Computed values

α-cristobalite SiO2(101) with 4.9 Q³ silanols/nm², B atom (bonded to 3 F, and to O of the surface) of intact adsorbed BF3, adsorbate coverage of 0.61 per nm² by HSE06 ΔSCF on r2SCAN+rVV10 geometries (remark: its lab check passed, but had no case like this) => B 1s core-electron binding energy (CEBE) from the adsorbate-free substrate's vacuum level on a scale anchored to one measured line 200.63 eV